1. cubic RhAuBe$_2$ (space group Fm-3m), (110) facet: DFT-r2SCAN specific surface energy 1.67 J m-2
2. tetragonal Ca$_8$Y (space group I4/mmm), (001) facet: DFT-r2SCAN specific surface energy 0.53 J m-2